Calculated properties

compound; space group; system; method; volume per atom [Å³ per atom]
rhombohedral ordered In₀.₇₅Ga₀.₂₅As₀.₅Sb₀.₅; R3m, #160; -1% uniaxial strain along [11-20]; vdW-DF-cx; 30.7